DFT results

Task: estimate the LAK on r²SCAN geometries result for an O atom (bonded to 2 Ga and 1 Zn at 1.83 to 1.97 Å) in amorphous InGaZnO₄ quenched at 3 K/ps (defect-free, melt-quenched sample 8) (remark: such values missed their lab check; a learned potential made the glass).
Answer: oxygen-17 quadrupolar coupling C_Q 4.17 MHz

Q: What does DD-r²SCAN give for substitutional P on the Si site in beta-Si₃N₄ (spin-polarized, total moment 0 μB at charge state +1 and 1 μB at charge state 0) (remark: one charge is never the lowest (negative U); such values missed their lab check)?
A: The 0 K emission peak width (FWHM) for capture of a VBM hole by the 0 charge state is 0.90 eV.

Q: What does HSE06-D3(BJ)//r²SCAN+rVV10 give for the reaction [C2H5O]* + HfI4 → I* + [C2H5O]HfI3 at a full inhibitor layer of ethanol (bound by EtOH + OH* → C2H5O* + H2O; 5.9 per nm²), less one molecule per cell, on amorphous HfO₂ surface with an OH density of 6.7 nm⁻² (A = 1.19 nm² per cell) (remark: not checked against measurements; one patch of a glass that a learned potential made)?
A: The overall reaction energy, separated reactants to separated products is -0.68 eV.

Q: What does B2GP-PLYP-D3(BJ)//ωB97X-D3(BJ) give for the gas-phase dissociation TiCp(OMe)2 → TiCp(OMe) + OCH3 (remark: not checked against measurements)?
A: The bond dissociation energy at 0 K is 4.48 eV.

Q: What does r²SCAN with a full core hole give for an O atom (neighbours Ga at 1.80 Å (which has 4 O), Ga at 1.83 Å (4 O), Ga at 2.34 Å (5 O); 2.99 Å from the defect) at an O vacancy (charge +2; the missing O was bonded to 1 Ga and 2 Zn; nearest metals Zn at 2.4 Å, Zn at 2.6 Å, Ga at 2.8 Å, Ga at 3.4 Å and Ga at 3.4 Å) in amorphous phase of In-Ga-Zn-O with 1:3:2 cation stoichiometry (broadening = 1 eV, energy calibrated to expt. ZnO peak) (remark: not checked against measurements; a learned potential made the glass)?
A: The absolute height of the 1st of 4 peaks in the oxygen K-edge absorption spectrum is 0.92 Mb, the maximum cross-section σ_max of O K-edge absorption peak 2 of 4 is 0.83 Mb, the oxygen K-edge X-ray absorption cross section at peak 3 of 4 is 0.74 Mb and the absolute height of the 4th of 4 oxygen K-edge XAS peaks is 0.42 Mb.

Task: estimate the a collision-limit estimate on ωB97M(2)//PBE0-D3(BJ) result for the gas-phase reaction SnH3Cl → SnH2Cl + H (remark: not checked against measurements).
Answer: log₁₀ of the upper-bound high-pressure-limit rate coefficient in s⁻¹ at 200 °C -17.5, log₁₀ of the upper-bound high-pressure-limit rate coefficient in s⁻¹ at 300 °C -11.4 and log₁₀ of the upper-bound high-pressure-limit rate coefficient in s⁻¹ at 400 °C -7.2

Q: What does rev-vdW-DF2//r²SCAN+rVV10 give for CHF₃ on low-cristobalite SiO₂(101) with OSiMe3 and OH densities of 2.4 and 2.4 per nm², respectively (adsorbed without dissociation, 0.61/nm²) (remark: not checked against measurements; one of several forms of this termination)?
A: The E_ad (negative values indicate attraction to the surface) is -0.28 eV.

Q: What does a collision-limit estimate on ωB97M-V//PBE0-D3(BJ) give for the gas-phase reaction Mo(EtCp)(CO)2(NO) → Mo(EtCp)(CO)2 + NO (remark: not checked against measurements; unsure, as CCSD(T) disagrees; a ground state's spin is unsure)?
A: The log₁₀ of the upper-bound high-pressure-limit rate coefficient in s⁻¹ at 200 °C is -14.3, the log₁₀ of the upper-bound high-pressure-limit rate coefficient in s⁻¹ at 300 °C is -8.5 and the log₁₀ of the upper-bound high-pressure-limit rate coefficient in s⁻¹ at 400 °C is -4.4.

Q: What does transition-state theory on rev-vdW-DF2//r²SCAN+rVV10 give for the reaction CHO2* + H2 → HCOOH + H* at a full inhibitor layer of HCOOH (bound by HCOOH → CHO2* + ½ H2; 7.6 per nm²) on clean (0001) surface of ruthenium (1.57 nm² surface unit cell, gas-phase pressure of 10 Pa) (remark: r2SCAN+rVV10 missed its lab check on layers' densities and losses)?
A: The Arrhenius E_a of the reaction from the adsorbed state at 250 °C is 0.83 eV, the log10 k_fwd (k_fwd in s⁻¹, adsorbed reactant) at 250 °C is 4.6, the log10 k_r (reverse reaction, k_r in s⁻¹) at 250 °C is 12.1 and the decadic logarithm of the reaction probability per incident molecule at 250 °C is -9.3.

Q: What does r²SCAN-D4//ωB97X-D3(BJ) give for the gas-phase dissociative electron attachment e⁻ + GaEt3 → GaEt2 + C2H5⁻ (remark: not checked against measurements)?
A: The thermochemical threshold at 0 K is 3.15 eV.

Task: estimate the PBE0-D3(BJ)//ωB97X-D3(BJ) result for the gas-phase dissociative ionization e⁻ + Ti(NEtMe)3 → Ti(NEtMe)2⁺ (rearranged) + NEtMe + 2 e⁻ (remark: not checked against measurements).
Answer: thermochemical threshold at 0 K 8.61 eV

Task: estimate the PBE0-D3(BJ) result for the gas-phase reaction BiH2(NEt2) → BiH + HNEt2.
Answer: size of the imaginary frequency along the reaction coordinate at the transition state 1385 cm⁻¹, transition-state Bi-H bond length (bond being broken) 1.858 Å, transition-state Bi-N bond length (bond being broken) 2.297 Å and N···H separation in the TS structure for the nascent bond 1.564 Å